Formula & Space group & Theory & Remark & ΔE$_{mix}$ vs. P4mm KNbO$_{3}$ and P4mm KTaO$_{3}$ [meV per atom] \\
\hline
ordered KTa$_{0.5}$Nb$_{0.5}$O$_{3}$ & I4mm, tetragonal & RPA@r2SCAN & doubtful: it includes the strain energy of another functional's geometry & 0.216 \\